Simulation summary

| Formula | System | Functional | Remark | Energy change on passivation, atoms exchanged with F2 molecules, Fermi level at midgap of amorphous In2O3 (negative if exothermic) [eV] | Reaction energy of passivation by HF with release of 1/2 H2, Fermi level at midgap of amorphous In2O3 (negative = exothermic) [eV] |
|---|---|---|---|---|---|
| tin substituting for indium together with added fluorine near the amorphous HfO2/amorphous In2O3 interface | z = 3.0 Å into amorphous In2O3, with z = 0 at interface 1 | HISS | one site in one model; includes a wider rearrangement of the stack; not checked against measurements | -1.79 | 1.25 |